Calculated properties

With r²SCAN, we obtain for YScNi2 in Fm-3m an ω_p of 6.02 eV, a square root of the mean-square Fermi velocity of 6.00 ×10⁵ m/s and a product of resistivity and mean free path of 8.23 ×10⁻¹⁶ Ω m². Calculations on Au8InSb4 in P-1 with r²SCAN yield an ω_p of 3.74 eV, a square root of the mean-square Fermi velocity of 5.61 ×10⁵ m/s, a product of resistivity and mean free path of 21.5 ×10⁻¹⁶ Ω m², a lowest free-carrier plasma energy of 3.45 eV, a largest intraband plasma frequency of 4.15 eV and a resistivity–mean free path product along the best axis of 18.5 ×10⁻¹⁶ Ω m². With r²SCAN, we obtain for Ba3Ga2Ge2 in C2/m an ω_p of 2.06 eV, a square root of the mean-square Fermi velocity of 3.20 ×10⁵ m/s, a product of resistivity and mean free path of 39.2 ×10⁻¹⁶ Ω m², a lowest free-carrier plasma energy of 1.50 eV, a largest intraband plasma frequency of 2.41 eV and a resistivity–mean free path product along the best axis of 30.0 ×10⁻¹⁶ Ω m². With r²SCAN, we obtain for La4Pd5Pt2 in P2/m an ω_p of 2.81 eV, a square root of the mean-square Fermi velocity of 3.52 ×10⁵ m/s, a product of resistivity and mean free path of 25.1 ×10⁻¹⁶ Ω m², a lowest free-carrier plasma energy of 2.62 eV, a largest intraband plasma frequency of 3.16 eV and a resistivity–mean free path product along the best axis of 20.9 ×10⁻¹⁶ Ω m². With r²SCAN, we obtain for NbV5Sb2 in P-4m2 an ω_p of 1.77 eV, a square root of the mean-square Fermi velocity of 2.18 ×10⁵ m/s, a product of resistivity and mean free path of 36.6 ×10⁻¹⁶ Ω m², a lowest free-carrier plasma energy of 1.75 eV, a largest intraband plasma frequency of 1.79 eV and a resistivity–mean free path product along the best axis of 36.6 ×10⁻¹⁶ Ω m². Calculations on Y3ZrAl8 in R3m with r²SCAN yield an ω_p of 2.73 eV, a square root of the mean-square Fermi velocity of 3.88 ×10⁵ m/s, a product of resistivity and mean free path of 26.8 ×10⁻¹⁶ Ω m², a lowest free-carrier plasma energy of 2.22 eV, a largest intraband plasma frequency of 2.96 eV and a resistivity–mean free path product along the best axis of 23.2 ×10⁻¹⁶ Ω m². With r²SCAN, we obtain for CeFeGe3 in I4mm an ω_p of 2.82 eV, a square root of the mean-square Fermi velocity of 3.43 ×10⁵ m/s, a product of resistivity and mean free path of 25.7 ×10⁻¹⁶ Ω m², a lowest free-carrier plasma energy of 2.69 eV, a largest intraband plasma frequency of 3.07 eV and a resistivity–mean free path product along the best axis of 18.9 ×10⁻¹⁶ Ω m². Calculations on TiNiRhAu in Pmmm with r²SCAN yield an ω_p of 2.54 eV, a square root of the mean-square Fermi velocity of 4.81 ×10⁵ m/s, a product of resistivity and mean free path of 41.3 ×10⁻¹⁶ Ω m², a lowest free-carrier plasma energy of 2.25 eV, a largest intraband plasma frequency of 2.98 eV and a resistivity–mean free path product along the best axis of 32.2 ×10⁻¹⁶ Ω m². Calculations on SrRh2GaSi in P4/nmm with r²SCAN yield an ω_p of 4.30 eV, a square root of the mean-square Fermi velocity of 5.73 ×10⁵ m/s, a product of resistivity and mean free path of 16.2 ×10⁻¹⁶ Ω m², a lowest free-carrier plasma energy of 3.79 eV, a largest intraband plasma frequency of 4.54 eV and a resistivity–mean free path product along the best axis of 13.9 ×10⁻¹⁶ Ω m². With r²SCAN, we obtain for Ca6ZnIn in I4/mmm an ω_p of 3.33 eV, a square root of the mean-square Fermi velocity of 4.71 ×10⁵ m/s, a product of resistivity and mean free path of 22.8 ×10⁻¹⁶ Ω m², a lowest free-carrier plasma energy of 2.84 eV, a largest intraband plasma frequency of 4.14 eV and a resistivity–mean free path product along the best axis of 15.7 ×10⁻¹⁶ Ω m². Calculations on YNiRuP2 in I-4m2 with r²SCAN yield an ω_p of 3.40 eV, a square root of the mean-square Fermi velocity of 3.54 ×10⁵ m/s, a product of resistivity and mean free path of 17.4 ×10⁻¹⁶ Ω m², a lowest free-carrier plasma energy of 2.73 eV, a largest intraband plasma frequency of 4.44 eV and a resistivity–mean free path product along the best axis of 11.0 ×10⁻¹⁶ Ω m². With r2SCAN+rVV10, we obtain for Ba8Se3S4 in C2/m an ω_p of 1.85 eV, a square root of the mean-square Fermi velocity of 3.71 ×10⁵ m/s, a product of resistivity and mean free path of 55.5 ×10⁻¹⁶ Ω m², a lowest free-carrier plasma energy of 1.84 eV, a largest intraband plasma frequency of 1.87 eV and a resistivity–mean free path product along the best axis of 54.9 ×10⁻¹⁶ Ω m². Calculations on Y3Sb2Se in Immm with r2SCAN+rVV10 yield an ω_p of 3.87 eV, a square root of the mean-square Fermi velocity of 7.54 ×10⁵ m/s, a product of resistivity and mean free path of 25.1 ×10⁻¹⁶ Ω m², a lowest free-carrier plasma energy of 3.65 eV, a largest intraband plasma frequency of 4.09 eV and a resistivity–mean free path product along the best axis of 23.2 ×10⁻¹⁶ Ω m². Calculations on WMo3Fe8 in P3m1 with r²SCAN yield an ω_p of 2.91 eV, a square root of the mean-square Fermi velocity of 2.48 ×10⁵ m/s, a product of resistivity and mean free path of 15.4 ×10⁻¹⁶ Ω m², a lowest free-carrier plasma energy of 2.84 eV, a largest intraband plasma frequency of 2.94 eV and a resistivity–mean free path product along the best axis of 15.2 ×10⁻¹⁶ Ω m². Calculations on NiCuP in F-43m with r²SCAN yield an ω_p of 7.43 eV, a square root of the mean-square Fermi velocity of 6.96 ×10⁵ m/s and a product of resistivity and mean free path of 6.27 ×10⁻¹⁶ Ω m². Calculations on quaternary Heusler MnFeCoGa in F-43m with r²SCAN yield an ω_p of 2.13 eV, a square root of the mean-square Fermi velocity of 2.19 ×10⁵ m/s and a product of resistivity and mean free path of 24.6 ×10⁻¹⁶ Ω m².